Computed values

- Mg$_2$ZrTiO$_6$ [R3]: GW (G0W0 from PBEsol) theoretical band gap 5.7 eV
- Li$_{14}$Mn$_2$O$_9$ [P-3]: DFT-PBEsol theoretical band gap 1.7 eV